Simulation summary

- carbon disulfide in P42/mnm, no. 136: evGW0@r²SCAN calculated band gap 5.83 eV
- C2N2Te2 in P212121, no. 19, P = 2 GPa: rev-vdW-DF2 calculated band gap 1.67 eV
- Pt2PdSe6 in P-31m, P-31m order with 33% unlike pairs: rVV10 calculated band gap 0.00 eV
- Ti4O5 in I4/m, +2% biaxial strain in the (001) plane: GGA-PBEsol calculated band gap 0.00 eV
- La2AsN in Imma: GGA-PBEsol calculated band gap 0.00 eV
- Al4Fe3Mn2 in P-3m1, no. 164: PBEsol+DMFT calculated band gap 0.00 eV
- NiCe in Cmcm, no. 63: HISS calculated band gap 0.00 eV; vs lab value: band gap = 0 eV (a metal, no gap)
- Al4In2PSb5 in P3m1, no. 156: HSE calculated band gap 0.27 eV